PBEsol on r2SCAN+rVV10 geometries predicts that a free-standing (001) film of 6 cation layers cut from polar orthorhombic (Pca21) HfO2 (polar axis c, with 1 HF taken up on each face per 26 Å² cell, faces named by its polarization as cut) (remark: not checked against measurements; the film left that phase as it relaxed, and what it became depends on the search; sensitive to the arrangement of H) has a vacuum level at the polarization's positive face minus that at its negative face of -0.23 eV.

r2SCAN on r2SCAN+rVV10 geometries gives a (0001) slab in vacuum with 6 cation layers cleaved from bulk wurtzite ZnO (space group P6_3mc) ((2×2) surface cell of 36 Å², Cl⁻ added to the positive face and H⁺ to the negative face, 4 of each) (remark: not checked against measurements; some molecules are loosely bound and turn easily; sensitive to the arrangement of H) a vacuum level at the polarization's positive face minus that at its negative face of 3.17 eV.

HSE06 on r2SCAN+rVV10 geometries predicts that a substrate-free Hf0.5Zr0.5O2 film with a thickness of 4 cation layers, cut parallel to the (100) plane of the polar Pca21 crystal (spontaneous polarization along c, Hf/Zr/Hf/Zr plane sequence, top and bottom surfaces each with 2 H2O added per 26 Å²) (remark: not checked against measurements; sensitive to the arrangement of H) has a vacuum level at the polarization's positive face minus that at its negative face of -0.26 eV.

r2SCAN+rVV10 gives a substrate-free ZrO2 film with a thickness of 8 cation layers, cut parallel to the (101) plane of the polar Pca21 crystal (P ∥ c, 1 × (O → NH) per face, 37 Å² cell) (remark: not checked against measurements; it may have no barrier to the lower form; sensitive to the arrangement of H; only metastable) a vacuum level at the polarization's positive face minus that at its negative face of -1.60 eV.